Simulation summary

Crystal, Space group, Case, Method, "Distance from the Au atom to its nearest neighbour, Mg (charge -1) [Å]"
Mg3CdTe4, P-43m, "gold interstitial defect, ordered alloy", r²SCAN+rVV10, 2.62